{"formula": "isolated Cu adatom on O-covered Mo(110) (0.5 ML O in threefold hollows, 2×1 structure)", "xc": "r²SCAN+rVV10", "minimum adatom–Mo distance at the TS of the lowest-barrier hop [Å]": 2.46, "adatom height at the transition state of the easiest hop, relative to the clean surface's outermost atom [Å]": 0.99, "Bader charge at the saddle point of the lowest-barrier hop [e]": 0.04, "absolute value of the Hirshfeld-projected spin moment on the adatom, easiest-hop TS [μB]": 0.00}